DFT results

Q: What does phonons alone in r2SCAN, at 300 K give for SrMgIn₃ (I4̄m2)?
A: The electron λ_mfp (300 K, r2SCAN) is 14.3 nm.

Task: estimate the phonons alone in r2SCAN, at 300 K result for Hf₅Al₂C₃ (R3̄m).
Answer: electron λ_mfp (300 K, r2SCAN) 10.8 nm

Q: What does phonons alone in r2SCAN, at 300 K give for Ta2GaC MAX phase (P63/mmc)?
A: The electron λ_mfp (300 K, r2SCAN) is 7.3 nm.

Task: estimate the phonons alone in r2SCAN, at 300 K result for BaAg₃Al₅ (Cmcm).
Answer: electron λ_mfp (300 K, r2SCAN) 6.9 nm

Q: What does phonons alone in r2SCAN, at 300 K give for Zr2CuGe2 (C2/m)?
A: The electron λ_mfp (300 K, r2SCAN) is 5.2 nm.

Task: estimate the phonons alone in r2SCAN, at 300 K result for rock-salt YS.
Answer: electron λ_mfp (300 K, r2SCAN) 4.3 nm

Task: estimate the phonons alone in r2SCAN, at 300 K result for Ho₁₁Ni₄Al₉ (Cmmm).
Answer: electron λ_mfp (300 K, r2SCAN) 5.2 nm

Task: estimate the phonons alone in r2SCAN, at 300 K result for Sr₂Rh₆P₅ (I4/mmm).
Answer: electron λ_mfp (300 K, r2SCAN) 6.3 nm

Task: estimate the phonons alone in r2SCAN, at 300 K result for S phase (MgCuAl₂).
Answer: electron λ_mfp (300 K, r2SCAN) 21.1 nm

Q: What does phonons alone in r2SCAN, at 300 K give for Pd₇Se₄ (P2₁2₁2)?
A: The electron λ_mfp (300 K, r2SCAN) is 3.3 nm.

Q: What does phonons alone in r2SCAN, at 300 K give for Tb₂PtCu (P2₁/m)?
A: The electron λ_mfp (300 K, r2SCAN) is 6.7 nm.

Task: estimate the phonons alone in r2SCAN, at 300 K result for Ni₃PtAl₄ (P4/mmm).
Answer: electron λ_mfp (300 K, r2SCAN) 12.0 nm

Task: estimate the phonons alone in r2SCAN, at 300 K result for LaMgCu (P-62m).
Answer: electron λ_mfp (300 K, r2SCAN) 2.1 nm

Q: What does phonons alone in r2SCAN, at 300 K give for Sc₄AsTe₃ (Cmmm)?
A: The electron λ_mfp (300 K, r2SCAN) is 5.4 nm.

Task: estimate the phonons alone in r2SCAN, at 300 K result for Sc₂IrGa (Fm3̄m).
Answer: electron λ_mfp (300 K, r2SCAN) 5.3 nm

Task: estimate the phonons alone in r2SCAN, at 300 K result for Nb₆GaC₄ (Cmcm).
Answer: electron λ_mfp (300 K, r2SCAN) 4.1 nm

Task: estimate the phonons alone in r2SCAN, at 300 K result for Ti₂InC (P6₃/mmc).
Answer: electron λ_mfp (300 K, r2SCAN) 18.3 nm

Task: estimate the phonons alone in r2SCAN, at 300 K result for TiSn₂ (Fddd).
Answer: electron λ_mfp (300 K, r2SCAN) 10.4 nm

Task: estimate the phonons alone in r2SCAN, at 300 K result for Zr₃Au₂Al (Fd3̄m).
Answer: electron λ_mfp (300 K, r2SCAN) 1.8 nm

Q: What does phonons alone in r2SCAN, at 300 K give for Y₂Pd₅Au₅ (C2/m)?
A: The electron λ_mfp (300 K, r2SCAN) is 17.5 nm.

Q: What does phonons alone in r2SCAN, at 300 K give for MoSi2-type Ti₂Zn?
A: The electron λ_mfp (300 K, r2SCAN) is 2.7 nm.

Q: What does phonons alone in r2SCAN, at 300 K give for Lu₃Pt₂Ga₉ (Imm2)?
A: The electron λ_mfp (300 K, r2SCAN) is 4.5 nm.

Q: What does phonons alone in r2SCAN, at 300 K give for In₃GeO₆ (Cmc2₁)?
A: The electron λ_mfp (300 K, r2SCAN) is 12.1 nm.

Q: What does phonons alone in r2SCAN, at 300 K give for V₂B₃ (Cmcm)?
A: The electron λ_mfp (300 K, r2SCAN) is 8.6 nm.

Q: What does phonons alone in r2SCAN, at 300 K give for ScNi₄In (F4̄3m)?
A: The electron λ_mfp (300 K, r2SCAN) is 5.3 nm.

Task: estimate the phonons alone in r2SCAN, at 300 K result for Ti₃C₂N (Immm).
Answer: electron λ_mfp (300 K, r2SCAN) 9.1 nm

Task: estimate the phonons alone in r2SCAN, at 300 K result for HoTl (Pm3̄m).
Answer: electron λ_mfp (300 K, r2SCAN) 6.1 nm

Q: What does phonons alone in r2SCAN, at 300 K give for Zr₆C₅ (C2/m)?
A: The electron λ_mfp (300 K, r2SCAN) is 11.3 nm.

Task: estimate the phonons alone in r2SCAN, at 300 K result for Hf₅TaC₆ (C2/m).
Answer: electron λ_mfp (300 K, r2SCAN) 13.4 nm

Q: What does phonons alone in r2SCAN, at 300 K give for SrIn₅ (P6/mmm)?
A: The electron λ_mfp (300 K, r2SCAN) is 3.7 nm.

Task: estimate the phonons alone in r2SCAN, at 300 K result for PdAu₄In₂ (Cmmm).
Answer: electron λ_mfp (300 K, r2SCAN) 9.1 nm

Task: estimate the phonons alone in r2SCAN, at 300 K result for Ir₂ZrSi (Pnma).
Answer: electron λ_mfp (300 K, r2SCAN) 2.7 nm